DFT results

PBEsol+U run on Ba2CrSbO6 [Fm-3m, no. 225] finished: volume per atom = 13.0 Å³/atom